Calculated properties

Within GGA-PBEsol, HfGa₂ (I4₁/amd) (crystal structure from r2SCAN) is found to have a resistivity–mean free path product for transport along a, constant-λ approximation of 15.4 ×10⁻¹⁶ Ω m², a ρλ along the c axis at constant λ of 25.7 ×10⁻¹⁶ Ω m² and a resistivity scaling figure of merit ρλ (constant-λ approximation, from orientation-averaged σ) of 17.8 ×10⁻¹⁶ Ω m².
NbNiTe₅ (Cmcm) (relaxed using the r2SCAN functional, a the shortest axis and c the longest) was studied in r2SCAN + spin-orbit coupling (remark: without dispersion, so weakly bound layers or chains may lie too far apart), where its resistivity–mean free path product for transport along a, constant-λ approximation equals 21.5 ×10⁻¹⁶ Ω m², its b-axis ρ₀λ figure of merit in the constant-mean-free-path approximation equals 236 ×10⁻¹⁶ Ω m², its ρλ along the c axis at constant λ equals 42.5 ×10⁻¹⁶ Ω m² and its resistivity scaling figure of merit ρλ (constant-λ approximation, from orientation-averaged σ) equals 40.3 ×10⁻¹⁶ Ω m².
Within GGA-PBEsol, Cu3P (P-3m1) (r2SCAN structure) (remark: the lattice has imaginary phonons at 295 K in one or more functionals) is found to have a resistivity–mean free path product for transport along a, constant-λ approximation of 12.2 ×10⁻¹⁶ Ω m², a ρλ along the c axis at constant λ of 15.8 ×10⁻¹⁶ Ω m² and a resistivity scaling figure of merit ρλ (constant-λ approximation, from orientation-averaged σ) of 13.2 ×10⁻¹⁶ Ω m².
Y₂Al₃Si₂ (C2/m) (structure optimized with r2SCAN, axes chosen so that a > c > b) was studied in HSE, where its resistivity scaling figure of merit ρλ (constant-λ approximation, from orientation-averaged σ) equals 19.9 ×10⁻¹⁶ Ω m².
Within r²SCAN, V₃B₂ (P4/mbm) (remark: not checked against measurements) is found to have a resistivity–mean free path product for transport along a, constant-λ approximation of 17.0 ×10⁻¹⁶ Ω m², a ρλ along the c axis at constant λ of 10.0 ×10⁻¹⁶ Ω m² and a direction-averaged ρ₀λ product (constant mean free path approximation) of 13.8 ×10⁻¹⁶ Ω m².
Within HSE, BaRh₂P₂ (I4/mmm) (crystal structure from r2SCAN) is found to have a resistivity–mean free path product for transport along a, constant-λ approximation of 13.6 ×10⁻¹⁶ Ω m², a ρλ along the c axis at constant λ of 17.7 ×10⁻¹⁶ Ω m² and a resistivity scaling figure of merit ρλ (constant-λ approximation, from orientation-averaged σ) of 14.8 ×10⁻¹⁶ Ω m².
Re₂SbO₆ (C2/c) (structure optimized with r2SCAN, axes chosen so that a > c > b) was studied in LAK, where its resistivity scaling figure of merit ρλ (constant-λ approximation, from orientation-averaged σ) equals 29.6 ×10⁻¹⁶ Ω m².
Within LAK, Lu6Ni2Ga (Immm) (r2SCAN structure, axes a < b < c) is found to have a resistivity–mean free path product for transport along a, constant-λ approximation of 22.7 ×10⁻¹⁶ Ω m², a b-axis ρ₀λ figure of merit in the constant-mean-free-path approximation of 37.7 ×10⁻¹⁶ Ω m², a ρλ along the c axis at constant λ of 50.9 ×10⁻¹⁶ Ω m² and a resistivity scaling figure of merit ρλ (constant-λ approximation, from orientation-averaged σ) of 33.3 ×10⁻¹⁶ Ω m².
Within LAK, ThCr2Si2-type SrPd₂Sb₂ (I4/mmm) (crystal structure from r2SCAN) is found to have a resistivity–mean free path product for transport along a, constant-λ approximation of 18.2 ×10⁻¹⁶ Ω m², a ρλ along the c axis at constant λ of 11.8 ×10⁻¹⁶ Ω m² and a resistivity scaling figure of merit ρλ (constant-λ approximation, from orientation-averaged σ) of 15.5 ×10⁻¹⁶ Ω m².
Within r²SCAN, La₃Ir₂ (R3̄) (crystal structure from r2SCAN) (remark: the structure isn't fully relaxed) is found to have a resistivity–mean free path product for transport along a, constant-λ approximation of 27.5 ×10⁻¹⁶ Ω m², a ρλ along the c axis at constant λ of 33.6 ×10⁻¹⁶ Ω m² and a resistivity scaling figure of merit ρλ (constant-λ approximation, from orientation-averaged σ) of 29.3 ×10⁻¹⁶ Ω m².
Within r²SCAN, CaRh₂P₂ (I4/mmm) (crystal structure from r2SCAN) is found to have a resistivity–mean free path product for transport along a, constant-λ approximation of 28.8 ×10⁻¹⁶ Ω m², a ρλ along the c axis at constant λ of 12.9 ×10⁻¹⁶ Ω m² and a resistivity scaling figure of merit ρλ (constant-λ approximation, from orientation-averaged σ) of 20.4 ×10⁻¹⁶ Ω m².
Within LAK, TiP (titanium monophosphide) (P6₃/mmc) (crystal structure from r2SCAN) is found to have a resistivity–mean free path product for transport along a, constant-λ approximation of 19.6 ×10⁻¹⁶ Ω m², a ρλ along the c axis at constant λ of 30.9 ×10⁻¹⁶ Ω m² and a resistivity scaling figure of merit ρλ (constant-λ approximation, from orientation-averaged σ) of 22.3 ×10⁻¹⁶ Ω m².
Within HSE, KAu5 (P6/mmm) (r2SCAN structure) is found to have a resistivity–mean free path product for transport along a, constant-λ approximation of 21.4 ×10⁻¹⁶ Ω m², a ρλ along the c axis at constant λ of 12.6 ×10⁻¹⁶ Ω m² and a resistivity scaling figure of merit ρλ (constant-λ approximation, from orientation-averaged σ) of 17.4 ×10⁻¹⁶ Ω m².
Pt3Ga (P4/mbm) (r2SCAN structure) was studied in r2SCAN + spin-orbit coupling, where its resistivity–mean free path product for transport along a, constant-λ approximation equals 14.9 ×10⁻¹⁶ Ω m², its ρλ along the c axis at constant λ equals 21.3 ×10⁻¹⁶ Ω m² and its resistivity scaling figure of merit ρλ (constant-λ approximation, from orientation-averaged σ) equals 16.5 ×10⁻¹⁶ Ω m².
Heusler Pd₂ZrAl (Fm3̄m) was studied in r2SCAN (VASP) (remark: not checked against measurements; the lattice has imaginary phonons at 295 K in one or more functionals), where its ρλ at constant λ equals 11.2 ×10⁻¹⁶ Ω m².
Within r2SCAN + spin-orbit coupling, Ni2CuSn (Fm-3m) (r2SCAN structure) (remark: the lattice has imaginary phonons at 295 K in one or more functionals) is found to have a ρλ at constant λ of 7.12 ×10⁻¹⁶ Ω m².
Within LAK, Nb₄V₂Si₅ (Ibam) (r2SCAN cell and atomic positions, with b > a > c) is found to have a resistivity–mean free path product for transport along a, constant-λ approximation of 18.5 ×10⁻¹⁶ Ω m², a b-axis ρ₀λ figure of merit in the constant-mean-free-path approximation of 30.7 ×10⁻¹⁶ Ω m², a ρλ along the c axis at constant λ of 15.7 ×10⁻¹⁶ Ω m² and a resistivity scaling figure of merit ρλ (constant-λ approximation, from orientation-averaged σ) of 19.9 ×10⁻¹⁶ Ω m².
ZrCu₂Cd (Fm3̄m) (crystal structure from r2SCAN) was studied in GGA-PBEsol, where its ρλ at constant λ equals 15.9 ×10⁻¹⁶ Ω m².
Rh₂P (dirhodium phosphide) (Fm3̄m) (crystal structure from r2SCAN) was studied in r2SCAN + spin-orbit coupling, where its ρλ at constant λ equals 9.64 ×10⁻¹⁶ Ω m².
Pd₅GaP (P4/mmm) (crystal structure from r2SCAN) was studied in LAK (remark: the lattice has imaginary phonons at 295 K in one or more functionals), where its resistivity–mean free path product for transport along a, constant-λ approximation equals 41.2 ×10⁻¹⁶ Ω m², its ρλ along the c axis at constant λ equals 28.4 ×10⁻¹⁶ Ω m² and its resistivity scaling figure of merit ρλ (constant-λ approximation, from orientation-averaged σ) equals 35.8 ×10⁻¹⁶ Ω m².
Within GGA-PBEsol, Nb₂CP MAX phase (crystal structure from r2SCAN) is found to have a resistivity–mean free path product for transport along a, constant-λ approximation of 12.8 ×10⁻¹⁶ Ω m², a ρλ along the c axis at constant λ of 11.3 ×10⁻¹⁶ Ω m² and a resistivity scaling figure of merit ρλ (constant-λ approximation, from orientation-averaged σ) of 12.3 ×10⁻¹⁶ Ω m².
Pd3TlH (Pm-3m) (r2SCAN structure) was studied in HSE, where its ρλ at constant λ equals 47.1 ×10⁻¹⁶ Ω m².
ZrNi₂Al₅ (I4/mmm) (crystal structure from r2SCAN) was studied in r²SCAN, where its resistivity–mean free path product for transport along a, constant-λ approximation equals 13.3 ×10⁻¹⁶ Ω m², its ρλ along the c axis at constant λ equals 34.0 ×10⁻¹⁶ Ω m² and its resistivity scaling figure of merit ρλ (constant-λ approximation, from orientation-averaged σ) equals 16.7 ×10⁻¹⁶ Ω m².
Within LAK, LaIn3 (Pm-3m) (r2SCAN structure) is found to have a ρλ at constant λ of 12.4 ×10⁻¹⁶ Ω m².